Calculated properties

- F-covered Si(001)-2×1, reaction H2(g) + F* → H* + HF(g) (exchange with a surface group; the two bonds swap partners) at a surface Si atom, 2.36 nm² cell: r2SCAN+rVV10 ZPE shift of the forward reaction barrier, from the adsorbed state 0.01 eV, ZPE correction to the transition state energy, referenced to the separated reactants 0.08 eV, zero-point vibrational contribution to ΔE$_{ads}$ in the pre-reaction state 0.07 eV, ZPE contribution to the overall reaction energy, with reactants and products both at infinite separation 0.12 eV
- Sc(CH$_3$CH(CH$_2$)CH$_3$)Cl$_2$ on Al/Sc-terminated Al$_3$Sc(111): rev-vdW-DF2 minimum adsorbate–surface Sc–Al distance 2.82 Å, minimum Sc-Sc bond length between adsorbate and surface 3.54 Å, minimum adsorbate–surface C–Sc distance 2.59 Å, minimum adsorbate–surface H–Sc distance 2.26 Å, minimum adsorbate–surface Cl–Sc distance 2.58 Å, longest Sc–C bond in the adsorbed species 2.67 Å
- 4H-SiC(0001), with one H on each top Si atom, etch step (*C)3SiH + Br(g) → (*C)3Si• + HBr(g) (Br• taking H), 0.98 nm² cell: HSE06-D3(BJ)//r2SCAN+rVV10 (remark: on the hexagonally stacked one of this polytype's two terraces) calculated E$_{gap}$ (thin slab, incl. surface states, before reaction) 3.44 eV, HOMO level of the slab before the etch step (E$_{vac}$ = 0) -6.51 eV, E$_{LUMO}$ − E$_{vac}$ of the slab before reaction -3.07 eV, calculated thin-slab E$_{gap}$ incl. surface states after reaction and desorption of any volatile product 2.21 eV, slab HOMO energy vs. vacuum after reaction, with any gas-phase product removed -5.64 eV, vacuum-aligned lowest unoccupied level of the product slab, free of gaseous products -3.43 eV
- gaseous Ni(CO)3, name: tricarbonylnickel: B2GP-PLYP-D3(BJ)//ωB97X-D3(BJ) (remark: not checked against measurements; spin-contaminated) electron affinity at the fixed neutral geometry 0.51 eV, adiabatic electron affinity 0.88 eV, anion vertical detachment energy 0.95 eV
- a free-standing (011) film of 8 cation layers cut from polar orthorhombic (Pca21) ZrO2, polar axis c, with 1 × (OH⁻ added on the positive face and H⁺ added on the negative face) per 38 Å² cell: r2SCAN+rVV10 (remark: the same calculation in HSE06 missed its lab check; sensitive to the arrangement of H; the k-mesh can miss a band edge) ionization energy from the bulk VBM at the positive polar surface 7.26 eV, E$_{vac}$ − E$_{VBM}$(bulk) at the negative polar surface 6.12 eV
- monoclinic Ga$_2$O$_3$, gallium-site silicon (SiGa), orientational average, q = +1 defects at 1x10^20 cm^-3 on fourfold (tetrahedral) Ga sites, ignoring scattering from mobile carriers: r2SCAN + T-matrix and Boltzmann transport (remark: this method missed its lab check on dopants that give free carriers; the defect's scattering is probably a little low) κ$_{lat}$(200 K) 26.2 W m⁻¹ K⁻¹, κ$_{lat}$(400 K) 12.3 W m⁻¹ K⁻¹, κ$_{lat}$(600 K) 8.12 W m⁻¹ K⁻¹
- NH$_2$ on NH/Rh(111) at a precoverage of 7.9 NH/nm², surface cell area 1.01 nm²: rev-vdW-DF2 (remark: this method missed its lab check on clean surfaces; the layer rearranges into a higher form than its reference, and a lower one may exist) energy of formation from NH$_3$(g) and H$_2$(g) 0.53 eV, E$_{ads}$ − E$_{ads}$(clean surface), positive if weaker 1.02 eV
- non-crystalline InGaZnO$_4$ formed by cooling at 270 kelvin per picosecond, In atom (bonded to 5 O; to 6 O without the defect; 2.97 Å from the defect) at an O vacancy (charge +2; the missing O was bonded to 2 In, 1 Ga and 1 Zn; nearest metals In at 2.3 Å, Zn at 2.5 Å, In at 3.0 Å, Ga at 3.3 Å and Ga at 3.4 Å): DFT-r2SCAN (remark: not checked against measurements; a learned potential made the glass; includes a lasting rearrangement of the glass; without the cell's charged background, about 0.2 eV higher per unit of positive charge; with the core hole its sign may differ) initial-state In 1s core-level shift (CLS) from the mean In binding energy in the defect-free film 0.42 eV, initial-state contribution to the In 1s binding energy shift, referenced to the same atom with no defect present 0.08 eV
- gallium zinc oxide (amorphous, 5 Ga per 1 Zn), Ga atom (neighbours O at 1.86, 1.89, 1.93, 1.98 and 2.14 Å; nearest metal Ga at 2.73 Å; 2.39 Å from the defect) at an O vacancy holding two H (charge +1; as two H on metals; the missing O was bonded to 2 Ga and 2 Zn; nearest metals Ga at 2.0 Å, Zn at 2.0 Å, Zn at 2.3 Å, Ga at 2.4 Å and Ga at 3.3 Å): DFT-r2SCAN (remark: a learned potential made the glass; this form is never the stable one in HSE06) l = 0 component of the spin population in the atom's PAW augmentation sphere -0.003 electrons, p-projected spin density integrated over the atomic PAW sphere -0.005 electrons, d-orbital spin population in the atom's PAW sphere 0.000 electrons
- gas-phase dissociative electron attachment e⁻ + tBuNHNH2 → (CH3)2CNHNH2 + CH3⁻, parent molecule: tert-butylhydrazine: B2GP-PLYP-D3(BJ)//ωB97X-D3(BJ) (remark: not checked against measurements) thermochemical threshold at 0 K 3.38 eV
- AlF3 adsorbed on Al-terminated RuAl(100): optB88-vdW//rev-vdW-DF2 (remark: the same calculation in rev-vdW-DF2 missed its lab check on binding energies) Gibbs adsorption energy within the harmonic approximation at 200 °C and 10 Pa -1.48 eV, Gibbs adsorption energy within the harmonic approximation at 300 °C and 10 Pa -1.21 eV, Gibbs adsorption energy within the harmonic approximation at 400 °C and 10 Pa -0.96 eV
- dissociative electron ionisation of isolated Ga(SH) (products: Ga⁺, SH, 2 e⁻): CCSD(T)//ωB97X-D3(BJ) (remark: not checked against measurements) thermochemical threshold at 0 K 9.51 eV
- gaseous InO⁺, triplet, in loosely held pieces, cation of: indium monoxide: PBE0-D3(BJ)//ωB97X-D3(BJ) (remark: the singlet is spin-contaminated, so the true gap is probably about twice this) singlet–triplet electronic energy gap (E$_S$ − E$_T$) 0.46 eV
- gas-phase oxidative addition Ir(EtCp) + NH3 → IrH(EtCp)(NH2): transition-state theory with Eckart tunneling on ωB97M-V//ωB97X-D3(BJ) (remark: this method missed its lab check on rates; in ωB97M-V at 300 °C it's limited by collisions, so only an upper bound; needs a change of spin, so may be far slower; overstated, as the saddle lies below the reactants; may be far slower at low pressure; strong spin-orbit coupling is left out) log_10(reactive collisions/total collisions) at 100 °C for the triplet path in the high-P limit 0.0, log_10(reactive collisions/total collisions) at 200 °C for the triplet path in the high-P limit 0.0, log_10(reactive collisions/total collisions) at 300 °C for the triplet path in the high-P limit 0.0, log_10(reactive collisions/total collisions) at 400 °C for the triplet path in the high-P limit -0.2
- gas-phase reaction Y(C5Me5)3 → Y(C5Me5)2 + C5Me5: a collision-limit estimate on ωB97M(2)//PBE0-D3(BJ) (remark: not checked against measurements) log10 of the upper limit to the high-pressure-limit rate constant (s⁻¹) at 200 °C -1.2, log10 of the upper limit to the high-pressure-limit rate constant (s⁻¹) at 300 °C 3.1, log10 of the upper limit to the high-pressure-limit rate constant (s⁻¹) at 400 °C 6.2
- gaseous HfMe2, name: dimethylhafnium: ωB97M-V//ωB97X-D3(BJ) (remark: the spin-orbit correction may lower a closed shell slightly too much) ΔE$_{elec}$(triplet − singlet) 0.55 eV
- cubic Cu (Fm-3m), (111) cleavage with S replacing Cu atoms at the fracture plane, sulfur sheet concentration 4.52/nm², equivalent to 1 in every 4 primitive planar cells, neutral supercell, to be split at an interlayer distance of 2.06 Å, S in the still intact crystal: DFT-r2SCAN Bader charge on S -0.71 e, minimum S-Cu distance 2.527 Å, sheet-normal dilatation 0.10 Å
- a-Ta$_2$O$_5$ with an OH site density of 4.7 sites/nm², reaction C5H13O2Si* + H2O → C5H14O3Si + H* at a full inhibitor layer of trimethoxy(propyl)silane (bound by Si(nPr)(OMe)3 + H* → SiC5H13O2* + CH4O; 1.6 per nm²), 1.27 nm² periodic slab, gas held at 10 Pa: transition-state theory on rev-vdW-DF2//r2SCAN+rVV10 (remark: r2SCAN+rVV10 missed its lab check on layers' densities and losses; one patch of a glass that a learned potential made; other bonds change too; the slab has a lower form; with estimated vibrations) decadic logarithm of the rate coefficient in s⁻¹ for reaction out of the adsorbed state at 250 °C -10.8
- amorphous In-Ga-Zn oxide (In:Ga:Zn = 1:1:2), Zn atom (bonded to 4 O at 1.95 to 2.12 Å), defect-free, quenched sample 4: DFT-r2SCAN (remark: such values missed their lab check; a learned potential made the glass) QCC C_Q for Zn-67 19.1 MHz, asymmetry parameter η of the electric field gradient tensor 0.20
- free-standing θ-Al$_2$O$_3$(100) slab (C2/m) with 6 cation layers, Miller indices referred to a 11.8 × 2.9 × 5.6 Å cell, 2×1 surface cell, 2 HF adsorbed per 33 Å² cell on each surface: r2SCAN+rVV10 (remark: not checked against measurements) mean nearest-neighbor cation–anion distance in cation layer 1 from the surface (two-face average) 1.815 Å, mean nearest-neighbor cation–anion distance in cation layer 2 from the surface (two-face average) 1.851 Å, mean nearest-neighbor cation–anion distance in cation layer 3 from the surface (two-face average) 1.850 Å
- Mo (110), bare, reaction MoCl5 → MoCl4* + Cl* at a full inhibitor layer of benzaldehyde (bound by benzaldehyde → C7H5O* + ½ H2; 2.0 per nm²), less one molecule per cell,, 1.54 nm² periodic slab, gas held at 10 Pa: transition-state theory on rev-vdW-DF2//r2SCAN+rVV10 (remark: not checked against measurements; an upper limit; with estimated vibrations) log10 of the probability of reaction per gas-surface collision at 400 °C 0.0
- gas-phase reaction [InH2Cl]2 → 2 InH2Cl: a collision-limit estimate on ωB97M-V//PBE0-D3(BJ) (remark: not checked against measurements) log10 of the upper limit to the high-pressure-limit rate constant (s⁻¹) at 200 °C 3.5, log10 of the upper limit to the high-pressure-limit rate constant (s⁻¹) at 300 °C 6.0, log10 of the upper limit to the high-pressure-limit rate constant (s⁻¹) at 400 °C 7.8
- In$_2$O$_3$ in the amorphous state, In atom (bonded to 6 O; 2.73 Å from the defect) at interstitial H (charge +1; as a hydroxyl; nearest metals In at 2.5 Å, In at 2.6 Å, In at 2.7 Å, In at 2.7 Å and In at 2.7 Å): DFT-r2SCAN (remark: such values missed their lab check, which had only other elements; a learned potential made the glass) ¹¹⁵In nuclear quadrupole coupling constant (C_Q) 358 MHz, asymmetry parameter η of the electric field gradient tensor 0.09
- gas-phase reaction SiH3(vinyl) → SiH3 + vinyl: CCSD(T)//PBE0-D3(BJ) (remark: not checked against measurements) bond strength as the dissociation enthalpy at T = 298 K 398.5 kJ/mol
- zinc-blende InP, complex formed by hydrogen in an interstitial position and a phosphorus monovacancy (H$_{i}$–V$_{P}$), in the q = 0 charge state: DFT-r2SCAN (remark: such values missed their lab check, which had only other elements; one k-point can split like atoms by about 0.3 eV) initial-state In 3d BE shift vs. the perfect crystal (avg. of 2 atoms, 4.4 Å from defect center) -0.02 eV, ΔE$_B$(P 2p) w.r.t. perfect bulk (initial-state approx., 1 atom, 4.7 Å from defect center) -0.13 eV, initial-state In 3d BE shift vs. the perfect crystal (avg. of 2 atoms, 5.6 Å from defect center) -0.15 eV
- the gas-phase dissociative electron attachment e⁻ + Ni(MeCp)H → Ni(MeCp)⁻ + H: r2SCAN-D4//ωB97X-D3(BJ) (remark: not checked against measurements; a ground state's spin is unsure) thermochemical threshold at 0 K 2.30 eV
- process MoO$_2$(NH$_2$)Br(a) → MoO$_2$(HBr)(NH)(a) on a β-Mo$_2$N(001) slab terminated by Mo/N: r2SCAN+rVV10//rev-vdW-DF2 (remark: the same calculation in rev-vdW-DF2 missed its lab check; the program warned about an electronic state; only an estimate, as no saddle converged; the top lies below the separated reactants or products) E$_a$ from the adsorbed reactant 2.88 eV
- conversion of adsorbed CH$_3$C(O)$_2$CHC(CH$_2$)O and adsorbed oxygen into adsorbed CH$_3$C(O)$_2$CHC(CH)O and adsorbed OH on Ru(10-15): harmonic transition-state theory on r2SCAN+rVV10//rev-vdW-DF2 (remark: the same calculation in rev-vdW-DF2 missed its lab check on barriers) log10 of the forward reaction rate per site in s⁻¹ at unit coverages and 200 °C -6.2, log10 of the forward reaction rate per site in s⁻¹ at unit coverages and 300 °C -2.9, log10 of the forward reaction rate per site in s⁻¹ at unit coverages and 400 °C -0.5, log10 of the site-normalized backward rate constant in s⁻¹ at unit coverages, 300 °C 3.9
- organosilicate glass (SiCOH) with CH3/Si = 2/3 (Si$_{27}$C$_{18}$O$_{45}$H$_{54}$ model), reaction Si-O + HCl → Si-Cl + H-O of one molecule with one Si-O bond, single typical site: bond length 1.62 Å, Si under attack with 4 O neighbors, departing O with 2 Si neighbors and a bond angle of 145°: r2SCAN on r2SCAN+rVV10 geometries (remark: not checked against measurements; the glass is a bond-switching model) encounter complex energy relative to the infinitely separated molecule and glass -0.15 eV
- gaseous AsHPh, name: hydrido(phenyl)arsenic: B2GP-PLYP-D3(BJ)//ωB97X-D3(BJ) (remark: not checked against measurements) first vertical ionization energy 7.52 eV, adiabatic IP 7.46 eV, electron affinity at the fixed neutral geometry 1.36 eV, adiabatic electron affinity 1.43 eV, anion vertical detachment energy 1.42 eV
- rutile SnO$_2$ (P4$_2$/mnm), tin-site gadolinium (GdSn), under the most favourable growth conditions for the dopant, Δμ_Gd = -8.25 eV and Δμ_Sn = -3.41 eV relative to the elemental phases: r2SCAN with HSE06 band edges (remark: the guest's 4f shell is frozen; not checked against measurements) energy of formation for net charge +1 with the electron chemical potential at the VBM 3.46 eV, energy of formation for net charge -1 with the electron chemical potential at the VBM 4.18 eV, defect formation energy with E$_F$ halfway between the VBM and CBM 2.75 eV
- free-standing (100) slab of polar orthorhombic (Pca21) HfO$_2$ with 6 cation layers, polar axis along c, clean surfaces: r2SCAN+rVV10 (remark: not checked against measurements) mid-film polar off-centering as a proportion of bulk, measured along the bulk off-centering direction 85 %, absolute in-plane polar displacement of the cations with respect to the anions at mid-film 0.246 Å, unsigned cation–anion polar displacement along the film normal at mid-thickness 0.000 Å